DFT results

formula	case	functional	remark	result
amorphous In-Zn oxide (In:Zn = 2:1)	O atom (neighbours Zn at 1.91 Å (which has 4 O), Zn at 1.93 Å (4 O), In at 2.10 Å (6 O)), defect-free, quenched sample 5, 1 eV broadening, energy scale calibrated to ZnO's measured peak	r²SCAN with a full core hole	not checked against measurements; a learned potential made the glass	O K-edge absorption intensity at the top of peak 1 of 4 (as a cross section) 0.87 Mb; peak absorption cross section at the oxygen K edge (2nd peak out of 4) 0.76 Mb; peak absorption cross section σ_peak at the oxygen K edge (3rd peak out of 4) 0.57 Mb; O K-edge absorption cross section at the 4th of 4 peaks 0.44 Mb
amorphous InGaZnO4 (cooled at 3 K/ps)	O atom (of a hydroxyl; neighbours Ga at 1.85 Å (which has 4 O), Ga at 2.14 Å (5 O); H at 0.992 Å; 0.99 Å from the defect) at interstitial H (charge +1; as a hydroxyl; nearest metals Ga at 2.3 Å, Ga at 2.6 Å, In at 2.8 Å, In at 3.1 Å and In at 3.1 Å), 1 eV broadening, energy scale calibrated to ZnO's measured peak	r²SCAN with a full core hole	not checked against measurements; a learned potential made the glass	O K-edge absorption intensity at the top of peak 1 of 2 (as a cross section) 1.28 Mb; peak absorption cross section at the oxygen K edge (2nd peak out of 2) 1.21 Mb
amorphous mixed oxide of indium, gallium and zinc in the atomic proportions 1:3:6	O atom (neighbours Ga at 1.94 Å (which has 4 O), Zn at 1.96 Å (4 O), Zn at 1.97 Å (4 O), Zn at 2.01 Å (3 O); 2.57 Å from the defect) at an O vacancy (charge +2; the missing O was bonded to 4 Zn; nearest metals Zn at 2.4 Å, Zn at 2.8 Å, Zn at 3.0 Å, Zn at 3.1 Å and Ga at 3.6 Å), 1 eV line broadening, absolute energy scale set by the measured peak of ZnO	LAK with a full core hole on r²SCAN geometries	not checked against measurements; a learned potential made the glass; includes a lasting rearrangement of the glass	O K-edge absorption intensity at the top of peak 1 of 4 (as a cross section) 0.94 Mb; peak absorption cross section at the oxygen K edge (2nd peak out of 4) 0.98 Mb; peak absorption cross section σ_peak at the oxygen K edge (3rd peak out of 4) 0.95 Mb; O K-edge absorption cross section at the 4th of 4 peaks 0.43 Mb
amorphous Ga-Zn oxide (Ga:Zn = 5:1)	O atom (neighbours Ga at 1.83 Å (which has 4 O), Ga at 1.93 Å (5 O), Ga at 1.94 Å (5 O)), defect-free, quenched sample 8, 1 eV broadening, energy scale calibrated to ZnO's measured peak	r²SCAN with a full core hole	not checked against measurements; a learned potential made the glass	O K-edge absorption intensity at the top of peak 1 of 2 (as a cross section) 1.14 Mb; peak absorption cross section at the oxygen K edge (2nd peak out of 2) 0.86 Mb
amorphous mixed oxide of indium, gallium and zinc in the atomic proportions 3:1:2	O atom (neighbours Zn at 1.93 Å (which has 5 O), In at 2.12 Å (5 O), In at 2.14 Å (6 O), In at 2.36 Å (6 O)), quenched sample no. 7, free of defects, convolved with a 1 eV broadening function, energies calibrated on the observed peak of ZnO	r²SCAN with half a core hole	not checked against measurements; a learned potential made the glass	O K-edge absorption intensity at the top of peak 1 of 4 (as a cross section) 1.01 Mb; peak absorption cross section at the oxygen K edge (2nd peak out of 4) 0.72 Mb; peak absorption cross section σ_peak at the oxygen K edge (3rd peak out of 4) 1.01 Mb; O K-edge absorption cross section at the 4th of 4 peaks 0.39 Mb
amorphous Ga-Zn oxide (Ga:Zn = 2:1)	O atom (neighbours Ga at 1.84 Å (which has 4 O), Ga at 1.86 Å (4 O), Ga at 1.89 Å (5 O)), defect-free, quenched sample 3, 1 eV broadening, energy scale calibrated to ZnO's measured peak	r²SCAN with half a core hole	not checked against measurements; a learned potential made the glass	X-ray absorption cross section at the single peak of the oxygen K edge 1.55 Mb
amorphous In-Ga oxide (In:Ga = 2:1)	O atom (neighbours Ga at 1.88 Å (which has 4 O), In at 2.27 Å (5 O), In at 2.28 Å (6 O), In at 2.30 Å (6 O)), defect-free, quenched sample 5, 1 eV broadening, energy scale calibrated to ZnO's measured peak	LAK with a full core hole on r²SCAN geometries	not checked against measurements; a learned potential made the glass	O K-edge absorption intensity at the top of peak 1 of 2 (as a cross section) 1.17 Mb; peak absorption cross section at the oxygen K edge (2nd peak out of 2) 0.89 Mb
amorphous indium-zinc oxide (1:5 In:Zn)	O atom (neighbours Zn at 1.94 Å (which has 4 O), Zn at 1.94 Å (4 O), In at 2.06 Å (5 O)), quenched sample no. 6, free of defects, convolved with a 1 eV broadening function, energies calibrated on the observed peak of ZnO	LAK with a full core hole on r²SCAN geometries	not checked against measurements; a learned potential made the glass	X-ray absorption cross section at the single peak of the oxygen K edge 1.00 Mb